According to GGA-PBEsol, GeC (space group #166) (+1% uniaxial strain along [1-100]) has a softest optical mode frequency at q = 0 (negative if unstable) of 128.7 cm^-1, a mean phonon thermal conductivity κ_ph at a temperature of 300 K of 132.3 W/mK, a basal-plane (⊥ c) lattice thermal conductivity at T = 300 K of 141.4 W/mK, a c-axis lattice thermal conductivity at 300 K of 114.0 W/mK and a κ_l,avg (300 K, no isotope scattering) of 196.1 W/mK.

According to rev-vdW-DF2, ordered InSe₀.₅S₀.₅ (space group #160) has a softest optical mode frequency at q = 0 (negative if unstable) of 41.95 cm^-1, a mean phonon thermal conductivity κ_ph at a temperature of 300 K of 7.542 W/mK, a basal-plane (⊥ c) lattice thermal conductivity at T = 300 K of 10.53 W/mK, a c-axis lattice thermal conductivity at 300 K of 1.573 W/mK and a κ_l,avg (300 K, no isotope scattering) of 7.632 W/mK.

At the GGA-PBEsol level, rhombohedral perovskite KNbO₃ shows a softest optical mode frequency at q = 0 (negative if unstable) of 179.3 cm^-1, a mean phonon thermal conductivity κ_ph at a temperature of 300 K of 8.183 W/mK, a basal-plane (⊥ c) lattice thermal conductivity at T = 300 K of 8.269 W/mK, a c-axis lattice thermal conductivity at 300 K of 8.013 W/mK and a κ_l,avg (300 K, no isotope scattering) of 8.230 W/mK. Experiment gives KNbO3 (orthorhombic, Amm2) a thermal conductivity of 4 W/(m K).

At the GGA-PBE level, TiAgAl2 (space group P4/mmm) shows a softest optical mode frequency at q = 0 (negative if unstable) of 87.18 cm^-1.